| Compound | Space group | System | Functional | Remark | Result |
|---|---|---|---|---|---|
| CoFe₄Si | - | (101) film, about 11 Å thick (on the ordered crystal's own axes), with Os for the outermost Fe | AM05 | - | density of states within about 0.2 eV of the Fermi level 1.060 states/eV per atom; spin polarisation near the Fermi level 5.66 %; largest spin moment on one atom 2.651 μB |
| orthorhombic Sr₆AsPSb₂ | Pmm2 | - | PBEsol+D3 | - | energy of formation -1.20 eV per atom |
| beta-silyl rubidium | - | neutral H vacancy defect (Vac_{H}) (site 2 of 2), 30-atom cell | HISS | - | calculated widest gap near the Fermi level 1.399 eV; calculated gap between filled and empty levels 1.399 eV; net spin moment of the cell 1 μB; largest spin moment on one atom 0.062 μB |
| monoclinic Cu₂USr₂S₅ | C2/m | neutral Cu vacancy defect (Vac_{Cu}), 30-atom cell | HSE06 | doubtful | calculated widest gap near the Fermi level 0.395 eV |